compound; symmetry; theory; F_vib(50 K) [meV/atom]; F_vib(100 K) [meV/atom]; F_vib(200 K) [meV/atom]; F_vib(298 K) [meV/atom]; F_vib(600 K) [meV/atom]; F_vib(1000 K) [meV/atom]
WO(P2O7); C2/m; r²SCAN+rVV10; 96; 95; 87; 74; 2; -144
VLa₃O₆; Cmc2₁, no. 36; r²SCAN+U; 52; 50; 37; 16; -86; -280
MnSeO₃; P2₁/c, no. 14; r²SCAN+U; 62; 59; 46; 25; -76; -265
Mn4P6N12S; I-43m; DFT (r2SCAN); 100; 100; 94; 83; 19; -116
Sn₃AuBa; I4mm, no. 107; DFT (r2SCAN); 15; 7; -26; -70; -251; -551
Ga₄Ir₄Sr₃; I-43m, no. 217; DFT (r2SCAN); 24; 18; -6; -41; -194; -456
VCrF₆; R-3, no. 148; r²SCAN+U; 60; 59; 50; 33; -56; -231
PbTm₃C; Pm-3m, no. 221; DFT (r2SCAN); 31; 25; 0.0; -34; -183; -439
Ag₃O; P-31m, no. 162; DFT (r2SCAN); 28; 23; 0.0; -34; -181; -435
ZnHgTe₂; R3m, no. 160; r²SCAN+rVV10; 17; 8; -25; -70; -250; -549
SrAs; P-62m, no. 189; r²SCAN+rVV10; 23; 18; -6; -42; -195; -458
V₄SrO₉; P4/n, no. 85; r²SCAN+U; 74; 73; 64; 48; -34; -197